Calculated properties

- tetragonal FeNiPdPt (P4/mmm, tetragonal), +2.4% (001) biaxial strain: r2SCAN net moment 1.2 μB/atom
- tetragonal FeMgO₂ (P4/mmm, tetragonal): LDA net moment 0.6 μB/atom
- tetragonal AgNaSe (P4/nmm, tetragonal): LDA elastic constant C11 75.60 GPa, elastic constant C12 32.39 GPa, elastic constant C13 39.89 GPa, elastic constant C33 70.60 GPa, elastic constant C44 -35.96 GPa
- cubic Ca₂O₆SnZr (Fm-3m, cubic), under 20 GPa: PET-MAD-S 1.6+D3(BJ) (machine-learned potential) lowest optical phonon at the zone centre (negative if imaginary) -288.4 cm⁻¹